Calculated properties

Calculations on a substitutional tantalum impurity (Ta_{Ge}) in diamond-cubic germanium in Fd3̄m (+1 charge state, Ta relaxes to an interstitial-like position next to the vacated site) with DFT-r2SCAN yield a d(Ta–Ge) for the nearest Ge atom among the neighbours of Ta and of its original site of 2.54 angstrom, a Ta–Ge stretching force constant for the nearest Ge among the neighbors of Ta and of its initial site of 8.5 eV/Å², a Ta–Ge distance for the 2nd to 3rd nearest Ge atoms among the neighbors of Ta and of its initial site of 2.60 angstrom, a Ta–Ge bond-stretching force constant k (2nd–3rd closest Ge among the neighbours of Ta and of its original site) of 5.9 eV/Å², an interatomic distance between Ta and the 4th nearest of the germanium atoms neighboring it or its starting position of 2.64 angstrom and a Ta–Ge bond-stretching force constant (4th closest Ge atom among the neighbours of Ta and of its original site) of 5.7 eV/Å².